{"compound": "AlB2-type ThAl₂ (11-20) surface", "method": "r2SCAN+rVV10", "surface energy [J/m2]": 1.70}
{"compound": "WAl (001) surface", "space_group": "P4/nmm", "method": "DFT (PBE)", "work function [eV]": 3.67}
{"compound": "NbSBr", "space_group": "R3m", "system": "(11-20) surface", "method": "learned potential, on a structure that it relaxed and DFT didn't", "adsorption energy of CO by a learned potential, which relaxed the structure [eV]": -0.88}
{"compound": "scheelite-type YAsO₄", "space_group": "I4₁/a", "method": "DFT (r2SCAN)", "net magnetic moment [μB/atom]": 0.00}
{"compound": "Sc₂TeO₆", "space_group": "P321", "method": "DFT (r2SCAN)", "volume [Å³/atom]": 11.8}
{"compound": "HfPt₅", "space_group": "P-62m", "method": "DFT (r2SCAN)", "formation energy [eV/atom]": -0.71}
{"compound": "CsPdSi", "space_group": "C2/m", "method": "r2SCAN+rVV10", "calculated band gap [eV]": 0.00}
{"compound": "LiCl·H₂O", "space_group": "Imma", "method": "DFT (r2SCAN)", "calculated least direct gap [eV]": 6.14}
{"compound": "ThRhSb", "space_group": "Pnma", "method": "DFT (r2SCAN)", "calculated band gap [eV]": 0.00}
{"compound": "pyrochlore La₂Ti₂O₇", "method": "DFT (r2SCAN)", "formation energy [eV/atom]": -3.58}
{"compound": "Sr₃Be₄N₄Te", "space_group": "I4/mcm", "method": "DD-r2SCANH with spin-orbit coupling", "calculated band gap [eV]": 2.48}
{"compound": "Pr₃ZnPO₄", "space_group": "R-3m", "method": "DFT (r2SCAN)", "remark": "4f moments left out", "net magnetic moment [μB/atom]": 0.00}